DFT results

amorphous In-Zn-O with In:Zn = 2:1, O atom (bonded to 4 In; 3.51 Å from the defect) at interstitial H (charge +1; as a hydroxyl; nearest metals Zn at 2.4 Å, Zn at 2.5 Å, In at 2.6 Å, In at 2.7 Å and In at 2.9 Å) | LAK on r²SCAN geometries (remark: such values missed their lab check; a learned potential made the glass) | quadrupole coupling C_Q of ¹⁷O -2.02 MHz
bare (0001)-oriented ruthenium surface, surface Ru atom (bonded to 9 Ru, and to N of the adsorbate; 0.1 Å above the adsorbate-free surface's top heavy atom) beside intact adsorbed NMe3, coverage 0.99 per nm² | r²SCAN ΔSCF on r²SCAN+rVV10 geometries (remark: its lab check passed, but had no case like this) | core-level Ru 3d5/2 binding energy (from the Fermi level, calibrated to one measured line) 279.79 eV | core-level Ru 3d5/2 binding-energy shift (relative to the substrate's own line) -0.20 eV | initial-state part of the Ru 3d5/2 shift (relative to the substrate's own line) -0.17 eV | final-state (screening) part of the Ru 3d5/2 shift (relative to the substrate's own line) -0.03 eV
Ta(NH₂)F₃* → Ta(NH)F₃* + H* on the N-terminated ε-TaN(10-11) surface | rev-vdW-DF2 (remark: this method puts whole depositions too far uphill) | reaction energy (each species adsorbed separately) -1.11 eV
reaction Ni(iPr-amd)2* → Ni(CH3CH(CH2)NC(CH3)NCH(CH3)CH3)(iPr-amd)* + H* on Al/Ni-terminated NiAl(110), iPr-amd: N,N'-diisopropylacetamidinate | harmonic transition-state theory on RPBE//rev-vdW-DF2 | log10 of the backward rate constant in s⁻¹ (300 °C, per site at unit coverages) 1.2 | log10 of the reaction probability per collision from the gas (300 °C) -27.5
rutile GeO2 (P42/mnm), As on O's site | DD-RSH-CAM | distance from the As atom to its nearest neighbour, O (charge +5) 1.77 Å | displacement of the As atom from the lattice site (charge +5) 1.39 Å | distance from the As atom to its nearest neighbour, O (charge +3) 1.80 Å | displacement of the As atom from the lattice site (charge +3) 1.19 Å | distance from the As atom to its nearest neighbour, Ge (charge 0) 2.18 Å | displacement of the As atom from the lattice site (charge 0) 0.37 Å
phosphosilicate glass (PSG) with P:Si = 1:8 (Si₃₂P₄O₇₄ model), reaction P=O + H2O → P(OH)-OH of one molecule with one P=O bond, at one 1.45 Å bond picked as typical, with the attacked P bonded to O at 1.45, O at 1.55, O at 1.55 and O at 1.59 Å, and the double bond's O to 1 P | r²SCAN+rVV10 (remark: this method missed its lab check on reaction energies; the glass is a bond-switching model) | reaction energy (from the free gas and the empty glass, negative if favourable) 0.37 eV
Al(CH₃)₂ClF* → Al(CH₃)ClF* + CH₃* on Al-terminated Al₃Ti(110) | harmonic transition-state theory on RPBE//rev-vdW-DF2 | log10 of the forward rate constant in s⁻¹ (200 °C) -0.5 | log10 of the forward rate constant in s⁻¹ (300 °C) 1.6 | log10 of the forward rate constant in s⁻¹ (400 °C) 3.0 | log10 of the backward rate constant in s⁻¹ (300 °C, per site at unit coverages) 1.7
free-standing ZrO₂ slab (parent phase: polar orthorhombic Pca21, orientation: (010), cation layers: 2), polar axis c, with 2 H2O taken up on each face per 27 Å² cell | r²SCAN+rVV10 (remark: not checked against measurements) | mean bond length of O bound to 4 cations (at the surface) 2.18 Å | mean Bader charge of O bound to 4 cations (at the surface) -1.34 e | mean bond length of OH bound to 1 cation (at the surface) 2.00 Å | mean Bader charge of OH bound to 1 cation (at the surface) -0.66 e | mean bond length of OH bound to 2 cations (at the surface) 2.18 Å | mean Bader charge of OH bound to 2 cations (at the surface) -0.69 e
MoSSe/MoSe₂ van der Waals bilayer (AbA CbC, upper layer ordered S-Mo-Se from the interface), sites lettered from the bottom, anions in capitals, strained to a common lattice | HSE06-D3(BJ) on r²SCAN+rVV10 geometries (remark: not checked against measurements; sensitive to the layer spacing, which this method didn't relax) | energy relative to AbA BaB stacking 16.95 meV per unit cell
bimolecular gas-phase addition step BH₃ + WOF₄ → WH(BH₂O)F₄ | CCSD(T)//ωB97X-D3(BJ) (remark: not checked against measurements; its basis overbinds saddles with such heavy atoms, so the barrier is probably too low) | transition-state enthalpy at 298 K (relative to the separated reactants, singlet path, step 1 of 2) 7.3 kJ/mol
Si(100)-(2×1), OH + H on every dimer, non-alternating (all OH on the same side of the dimer row), reaction O-H* + MoO2Cl2 → O-MoO2Cl* + HCl (first ligand exchange), 1.18 nm² cell | r²SCAN+rVV10 (remark: this method missed its lab check on barriers) | activation barrier (from the adsorbed state) 0.70 eV | transition-state energy (relative to the separated reactants) -0.24 eV | reverse barrier (from the adsorbed products) 0.11 eV | overall barrier (largest rise from any state to a later one, desorption included) 0.74 eV
non-crystalline SiO₂ with 4.1 surface OH groups per square nanometer, reaction O-H* + Mo(C6H6)2 → O-Mo(C6H6)(C6H6·H)*, 1.45 nm² cell, gas at 10 Pa | transition-state theory on HSE06-D3(BJ)//r²SCAN+rVV10 (remark: r2SCAN+rVV10 missed its lab check on sticking probabilities; a lower path may exist; a structure isn't fully relaxed; one patch of a glass that a learned potential made; the slab has a lower form) | log10 of the forward rate per site in s⁻¹, ignoring the reverse reaction (250 °C) -1.6
electron-impact dissociative attachment of FCO gas forming CF and O⁻ | ωB97M-V//ωB97X-D3(BJ) (remark: not checked against measurements) | thermochemical threshold energy at 0 K 5.39 eV
(0001) slab in vacuum with 5 cation layers cleaved from bulk wurtzite ZnO (space group P6_3mc), bare, faces named by its polarization as cut | one-shot HSE06 on r²SCAN+rVV10 orbitals and geometries (remark: not checked against measurements; the film left that phase as it relaxed, and what it became depends on the search; the k-mesh can miss a band edge) | ionisation energy (polarization's positive face) 6.44 eV | ionisation energy (polarization's negative face) 6.46 eV | electron affinity (polarization's positive face) 3.39 eV | electron affinity (polarization's negative face) 3.41 eV | theoretical band gap (counting any surface states) 3.05 eV
an interstitial O at the 180° domain wall on (010) in polar orthorhombic (Pca21) Hf0.5Zr0.5O2, with the tetragonal pattern kept and the polar layers in register, cations ordered in planes that alternate along c, charge -2, defect at (0, 0, 0.5) of the non-polar parent's cell, one defect per 53 Å² of wall, wall moving with oxygen staying in its cation tetrahedron | PBEsol on r²SCAN+rVV10 geometries (remark: not checked against measurements; the defect partly reverses its neighbours; the defect changes its form as the wall passes; a layer can be half reversed, so the wall's places are only nominal; the extra O can hold its layer partly reversed; the wall slides freely from some places; uncorrected for its images' field, which can attract the wall) | highest overall climb for the wall to pass the defect (easier direction) 0.463 eV | highest overall climb for the wall to pass the defect (harder direction) 0.485 eV
bare (110)-oriented molybdenum surface, surface Mo atom (bonded to 10 Mo, and to Cl of the adsorbate; level with the adsorbate-free surface's top heavy atom; one of 6 alike) beside reacted InCl3 (split into In (on Mo) and 3 × Cl (on Mo)), coverage 0.89 per nm² | r²SCAN on r²SCAN+rVV10 geometries (remark: other products may be lower) | Bader charge of Mo (ground state) 0.12 e | Bader charge of Mo (with the core hole, counting its charge) -0.30 e | range of the initial-state Mo 3d5/2 shifts over the like atoms (highest less lowest) 0.09 eV
a free-standing (0001) film of 8 cation layers cut from layered hexagonal (P63/mmc) AlN, indexed on a 3.3 × 3.3 × 4.1 Å cell, bare | r²SCAN+rVV10 (remark: not checked against measurements; the k-mesh can miss a band edge) | electron affinity (from the bulk band edge, mean of both faces) 0.97 eV
gas-phase ion-pair formation e⁻ + HfCp2H → HfCpH⁺ + Cp⁻ + e⁻ | PBE0-D3(BJ)//ωB97X-D3(BJ) (remark: not checked against measurements) | thermochemical threshold energy at 0 K 9.22 eV
wet-etch reaction in which aqueous OH⁻ breaks the Si-Si bond of silicon modeled as a Si(SiH₃)(OH)F-SiH₃ cluster, 3 further explicit waters, etchant at 1 mol/L, associative path | r²SCAN-D4/SMD//B3LYP-D4 (remark: this method missed its lab check) | Gibbs energy of the reactant complex relative to the separated reactants (25 °C) -30.1 kJ/mol | Gibbs energy of the first transition state relative to the separated reactants (Si-O forms and 2 H transfers, 25 °C) 8.7 kJ/mol | Gibbs energy of the first intermediate relative to the separated reactants (adduct, 25 °C) -22.0 kJ/mol | Gibbs energy of the second transition state relative to the separated reactants (Si-Si breaks, 25 °C) -7.1 kJ/mol | Gibbs energy of the second intermediate relative to the separated reactants (with the bond broken and a new group on the center, 25 °C) -28.5 kJ/mol | Gibbs energy of the third transition state relative to the separated reactants (H transfer, 25 °C) -35.8 kJ/mol
amorphous InGaZnO4, O atom (bonded to 1 In and 2 Ga; 2.55 Å from the defect) at interstitial H (charge -1; as H on metal; nearest metals Ga at 1.6 Å, Zn at 1.8 Å, Ga at 2.9 Å, In at 3.0 Å and Ga at 3.2 Å) | r2SCAN (remark: such values missed their lab check; a learned potential made the glass; usually not the lowest form at this charge) | quadrupole coupling C_Q of ¹⁷O 5.53 MHz | field-gradient asymmetry η 0.41
amorphous In-Ga-Zn-O (In:Ga:Zn = 1:2:1), O atom (bonded to 3 Ga; 2.80 Å from the defect) at interstitial H (charge -1; as a hydroxyl; nearest metals Ga at 2.5 Å, Ga at 2.6 Å, Ga at 2.6 Å, In at 2.7 Å and Ga at 3.4 Å) | r2SCAN (remark: such values missed their lab check; a learned potential made the glass; metals trap two of the electrons, and in HSE06 such forms are almost never as stable as charge +1; includes a lasting rearrangement of the glass) | quadrupole coupling C_Q of ¹⁷O 4.27 MHz | field-gradient asymmetry η 0.65
α-Al₂O₃ (R-3c), Ca_Al defect, charge -1, no free-carrier scattering, 1e20 defects/cm³, averaged over directions | PBEsol (partly with r²SCAN force constants) + T-matrix and Boltzmann transport (remark: the same calculation in r2SCAN missed its lab check on dopants that give free carriers; the defect's scattering is probably a little low) | lattice thermal conductivity at 200 K 50.5 W/(m K) | lattice thermal conductivity at 400 K 21.5 W/(m K) | lattice thermal conductivity at 600 K 14.4 W/(m K)
Pca21-phase Hf₀.₅Zr₀.₅O₂ with germanium on 3.12% of its cation sites and charge-uncompensated vacancies on 1.56% of its O sites, stress-free, one quasi-random Zr16Hf15GeO63 cell, uniform polarization reversal with the polar and spacer layers swapping roles | r²SCAN+rVV10 (remark: another path to the same state is lower) | volume per cation site (at the transition state) 35.91 Å³ | theoretical band gap (at the transition state) 3.10 eV
IrAl (Pm-3m), cleavage on the (110) plane, cut between atomic planes 2.12 Å apart, with Ir and Al outermost on both sides | PBEsol on rescaled r²SCAN geometries (remark: not checked against measurements) | relaxed work of separation (both faces together, in the 1×1 cell) 4.05 J/m² | rigid work of separation (both faces together, unrelaxed) 4.53 J/m² | peak traction (in rigid separation, estimated at r2SCAN's peak opening) 32.2 GPa